1. gas-phase protolysis Ni(CH2CHCH2)Cp + CH3CH(CH3)OH → Ni(CH3CH(CH3)O)Cp + CH3CHCH2: ωB97M-V//ωB97X-D3(BJ) Eckart transmission coefficient κ at 100 °C (highest TS, triplet pathway) 4.7, Eckart transmission coefficient κ at 200 °C (highest TS, triplet pathway) 2.5, Eckart transmission coefficient κ at 300 °C (highest TS, triplet pathway) 1.8, Eckart transmission coefficient κ at 400 °C (highest TS, triplet pathway) 1.6